Compound, Space group, Functional, Remark, "Energy of mixing ΔE_mix (reference states: GeO2 and WO2, both in space group P42/mnm) [meV per atom]"
WGeO4, I41md, DFT-PBEsol, doubtful: the cell and its end members may not have kept one structure, 110.2